DFT results

Nb2Al3 (C2/m), (100) surface, 10.4 Å film by v2-sregTM → work function 4.2 eV
Nb5Al3(101) slab (I4/mcm), t_film = 6.8 Å by vdW-DF3-opt2 → work function 4.5 eV
Co2Cu5(100) slab (Immm), t_film = 4.9 Å by PBEsol → work function 4.5 eV
ZrCoSi(100) slab (P4/nmm), t_film = 13.0 Å by r²SCAN+rVV10 → work function 4.0 eV
Rh2ZnGe(110) slab (Fm-3m), t_film = 8.4 Å by r2SCAN → work function 4.9 eV
Ta2Mo5(10-11) slab (R-3m), t_film = 3.8 Å by MGGAC → work function 4.1 eV
MgAuZn2 (I4/mmm), (100) surface, 4.0 Å film by HISS+SOC (remark: doubtful) → work function 3.6 eV
MgLa2Cu2(101) slab (P4/mbm), t_film = 5.2 Å by r2SCAN → work function 2.7 eV
AsP, Ge atom occupying an As lattice site (GeAs) in a sheet, on 1 of 24 sublattice sites by HSE06 → work function 5.3 eV
Ag2Cu5 (I4/mmm), (100) surface, 6.9 Å film by BLYP → work function 3.7 eV
La3IrAu(100) slab (Cmcm), t_film = 8.3 Å by r2SCAN → work function 2.8 eV
Mg4In3(0001) slab (P6_3/m), t_film = 5.3 Å by LDA (remark: doubtful) → work function 3.7 eV
NbRuP(001) slab (Pnma), t_film = 10.7 Å by r2SCAN → work function 3.9 eV
SrYAu2Zn2(11-20) slab (P-3m1), t_film = 6.8 Å by HSE06 → work function 3.3 eV
BaIrO3(10-10) slab (P6_3mc), t_film = 9.9 Å by optB88-vdW → work function 2.6 eV
RuNi2Cu2 (R-3m), (11-20) surface, 8.9 Å film by HSE06 → work function 4.4 eV